First-principles data

compound	space group	system	method	remark	result
monoclinic HfO2	-	interstitial tungsten atom (W_i), charge -1, spin 1/2, about C1 symmetry, nucleus: O with 1 W at 2.11 Å and 3 Hf at 2.11 to 2.17 Å, 2.11 Å from the atom with the most spin	HSE06	-	a_iso(¹⁷O) -2.77 MHz; ¹⁷O anisotropic hfi parameter (A∥ − a)/2 -6.34 MHz; electric quadrupole interaction constant eQV_zz/h of O-17 -2.32 MHz; asymmetry parameter of the electric-field-gradient (EFG) tensor 0.43; net spin within the atom's Voronoi cell 0.050 electrons; p-projected spin magnetization within the atom's PAW sphere 0.017 electrons
α-quartz O2Si	P3221	germanium–nitrogen defect pair (Ge_Si–N_O), charge 0, spin 1/2, about C1 symmetry, nucleus: O with 2 Si at 1.60 to 1.61 Å, 2.66 Å from the atom with the most spin	r²SCAN on HSE06 geometries	in a test radical the isotropic part was over 25% off the all-electron value	a_iso(¹⁷O) -3.71 MHz; ¹⁷O anisotropic hfi parameter (A∥ − a)/2 -1.60 MHz